First-principles data

With r²SCAN, we obtain for Pd2In3Sn [Pn-3m] a ρ of 8.54 g/cc, a ΔE vs. competing phases of 2 meV atom⁻¹, a cohesive energy of 3.56 eV per atom and a density of states at the Fermi level of 0.39 per eV per atom.